Compound, Space group, Case, Method, Remark, Result
tetragonal Ga2AlP2As, "I-4m2, tetragonal", under biaxial strain of -1.5% in the (001) plane, r2SCAN, -, E(ε) − E(0) 4.475 meV per atom; average of the two in-plane principal stresses (tension taken as positive) -2.219 GPa
orthorhombic Be4SO3, "Amm2, orthorhombic", under biaxial strain of -1% in the (001) plane, r2SCAN, -, E(ε) − E(0) 1.917 meV per atom; average of the two in-plane principal stresses (tension taken as positive) -3.522 GPa
rhombohedral MgHg3S2Te2, "R3m, rhombohedral", under biaxial strain of -1% in the (0001) plane, r2SCAN, -, E(ε) − E(0) 1.462 meV per atom; average of the two in-plane principal stresses (tension taken as positive) -0.775 GPa
monoclinic Li2Tl2STe3, "C2, monoclinic", under biaxial strain of +1% in the (001) plane, MACE-MPA-0 (machine-learned potential), -, E(ε) − E(0) 0.646 meV per atom; average of the two in-plane principal stresses (tension taken as positive) 0.325 GPa
rhombohedral PtN2O2, "R-3m, rhombohedral", under biaxial strain of +3% in the (0001) plane, LDA, doubtful: it relaxed to a cell whose proportions differ from the given one's by over 8%, E(ε) − E(0) 18.21 meV per atom; average of the two in-plane principal stresses (tension taken as positive) 7.749 GPa
zinc-blende MgTe, -, +1% uniaxial strain parallel to [001], PBEsol+D3(BJ)-ATM, -, E(ε) − E(0) 0.185 meV per atom; axial stress under uniaxial loading (tensile positive) 0.188 GPa
orthorhombic Pb2MgSSe2, "Imm2, orthorhombic", -0.75% uniaxial strain parallel to [100], LDA, -, E(ε) − E(0) 0.327 meV per atom; axial stress under uniaxial loading (tensile positive) -0.565 GPa
monoclinic zirconium titanium oxide (ZrTiO4), "C2, monoclinic", "+3% biaxial strain parallel to (001), zero out-of-plane strain", MS-PBEl, -, E(ε) − E(0) 22.37 meV per atom; average of the two in-plane principal stresses (tension taken as positive) 8.426 GPa
trigonal strontium molybdenum fluoride (SrMoF6), "P312, trigonal", "+1.6% biaxial strain parallel to (11-20), zero out-of-plane strain", r2SCAN, "doubtful: the cells may differ in a second way, such as a distortion that only some of them made, so their differences needn't come from the stated change", E(ε) − E(0) 0.024 meV per atom; average of the two in-plane principal stresses (tension taken as positive) 1.199 GPa
antiperovskite Ca3SnO, "Pm-3m, cubic", under biaxial strain of +0.75% in the (111) plane, optB88-vdW, -, E(ε) − E(0) 0.991 meV per atom; average of the two in-plane principal stresses (tension taken as positive) 1.051 GPa
Mg5ZnS2Te4, P3m1, +2.4% biaxial strain in the (0001) plane, PET-MAD-S 1.6 (machine-learned potential), -, E(ε) − E(0) 7.853 meV per atom; average of the two in-plane principal stresses (tension taken as positive) 1.771 GPa
cubic iridium antimonide (IrSb3), "Im-3, cubic", under biaxial strain of -2.4% in the (111) plane, PET-MAD-S 1.6 (machine-learned potential), -, E(ε) − E(0) 16.31 meV per atom; average of the two in-plane principal stresses (tension taken as positive) -4.477 GPa
4H-SiC, -, +1.5% [0001]/[1-100] shear strain, Tersoff (force field), -, E(ε) − E(0) 1.161 meV per atom; shear stress τ 2.394 GPa
monoclinic As2Se3, "C2/m, monoclinic", -0.5% uniaxial strain parallel to [010], r2SCAN+D3(BJ), -, E(ε) − E(0) 0.167 meV per atom; axial stress under uniaxial loading (tensile positive) -0.461 GPa
rhombohedral cesium potassium silver antimonide (Cs3K2AgSb2), "R-3m, rhombohedral", under biaxial strain of -1.5% in the (0001) plane, r2SCAN+SOC, -, E(ε) − E(0) 2.368 meV per atom; average of the two in-plane principal stresses (tension taken as positive) -0.626 GPa
rhombohedral zinc gallium selenide (Zn3Ga2Se6), "R3, rhombohedral", +2% uniaxial strain parallel to [0001], SG4, -, E(ε) − E(0) 2.488 meV per atom; axial stress under uniaxial loading (tensile positive) 1.818 GPa